adsorbed antimony cluster of 4 atoms on clean RuAl(110), lowest flat-lying form by GGA-PBEsol => shortest intracluster Sb–Sb distance 3.21 Å, nearest-neighbour distance to surface Ru 2.60 Å, cluster charge by Bader (QTAIM) partitioning 0.00 e, sum of the Hirshfeld spin moments of the cluster atoms 0.0 μB, cluster adhesion energy referenced to the unrelaxed gas-phase cluster in its supported shape (positive means bound) 12.60 eV